crystal & space group & theory & formation energy referenced to the P1 phases of ZnCdGe$_{2}$As$_{4}$ and ZnCdSn$_{2}$As$_{4}$ [meV/atom] \\
\hline
Zn$_{3}$Cd$_{3}$Sn$_{5}$GeAs$_{12}$ & P1 & PBEsol & 3.900 \\